Calculated properties

compound; system; method; heat of solution of Cu [eV]; heat of solution of Cu at saturation [eV]; change of volume by one atom of Cu [Å³]; excess of the heat at saturation over that from the element [eV]
Hf2SnN MAX phase; copper dissolved at low concentration; r2SCAN meta-GGA; -0.07; 0.02; -6.1; 0.09